Computed values

orthorhombic Mg2Ni2Ga intermetallic (space group No. 71) | r²SCAN | L* value 80 | a* value -1 | CIELAB yellow-blue coordinate b* 6 | chroma C* 6
tetragonal Sr2IrSn8 intermetallic (space group No. 123), tin-119 Mössbauer spectra | r²SCAN | average Mössbauer isomer shift (IS) referenced to CaSnO3 or SnO2 2.45 mm/s
monoclinic LaAg2Sn2 intermetallic (space group No. 11) | r²SCAN | imaginary part of the interband dielectric function at 3 eV 13 | imaginary part of the interband dielectric function at 5 eV 6.2
tetragonal FePt2Be intermetallic (space group No. 123) | r²SCAN | ε_1 at 633 nm -0.42 | Im(ε) at 633 nm 21